Computed values

Q: What does r²SCAN give for tetragonal LaCo2GeP (I4mm)?
A: The net moment is 0.3 μB/atom.

Q: What does r²SCAN+U+rVV10 give for CsTl2MoBr6 (P21/c)?
A: The net moment is 0.3 μB/atom.